Computed values

PET-OMAD-S (machine-learned potential) gives PtPdGeSi (Cc, No. 9) an isotropic shear modulus μ (Hill approximation) of 53.67 GPa, a VRH Young's modulus of 144.8 GPa, a highest Γ-point phonon frequency of the simulation cell of 389.5 cm⁻¹ and an E − E(Pm ordering) of -8.605 meV per atom.

PET-MAD-S 1.6 (machine-learned potential) predicts that MgCd5Se5Te (Cm, No. 8) has a K0 of 45 GPa.